First-principles data

| formula | symmetry | functional | electronic mean free path ℓ at T = 300 K calculated with r²SCAN [nm] |
|---|---|---|---|
| ZrBi | Cmcm | phonons alone in r2SCAN, at 300 K | 3.2 |
| WMo | P4/nmm | phonons alone in r2SCAN, at 300 K | 15.4 |
| LiBa2Sn6 | P-3m1 | phonons alone in r2SCAN, at 300 K | 4.2 |
| ZrCu2Zn | Fm-3m | phonons alone in r2SCAN, at 300 K | 7.8 |